Simulation summary

BaAg(CO3)2 [C2/c] by DFT-r2SCAN => average Bader charge of Ag 1.05 e, average Bader charge of Ba 1.70 e, average Bader charge of C 2.35 e, average Bader charge of O -1.24 e
H-type La2Si2O7 [P-1] by DFT-r2SCAN => occupation n_2p per O atom 5.0, occupied O 2p band center relative to the valence band maximum -2.16 eV
Ag2InGaSe4 [I-4] by r²SCAN+rVV10 => bulk modulus B0 56 GPa
Ba3InSe4Br [I4/mcm] by r²SCAN+rVV10 => EFG tensor eigenvalue Vzz for In -3.75 ×10²¹ V/m², indium electric field gradient (EFG) asymmetry parameter 0.00, magnitude of e²qQ/h at the In site 70.0 MHz, highest NQR transition frequency for In 11.7 MHz, EFG tensor eigenvalue Vzz for Se 16.8 ×10²¹ V/m², selenium electric field gradient (EFG) asymmetry parameter 0.09
CoTi6N4 [Cmcm] by DFT-r2SCAN => enthalpy of formation -1.5 eV per atom
Hf4Co2Ga5 [P2/m] by DFT-r2SCAN => magnitude of the Co spin magnetic moment with spin-orbit coupling 0.83 Bohr magnetons
Cs3TlTe2O8 [P-3m1] by DFT-r2SCAN => occupation n_5s per Te atom 0.7, occupied Te 5s band center relative to the valence band maximum -8.11 eV, occupation n_5p per Te atom 1.4, occupied Te 5p band center relative to the valence band maximum -3.94 eV, occupation n_2p per O atom 5.0, occupied O 2p band center relative to the valence band maximum -1.65 eV
MgNi2Ga5 [Immm] by DFT-r2SCAN => DOS at EF 0.34 per eV per atom